When Hg3SSe2 in Cmc2_1, orthorhombic is calculated with r²SCAN, the volume is 28 Å³ per atom.
We ran r²SCAN+rVV10+SOC on LaH2I in P-3m1, trigonal (strained +1.8% in shear between [11-20] and [0001]) and found that its energy relative to the unstrained cell is 0.180 meV/atom and its shear stress is 0.154 GPa.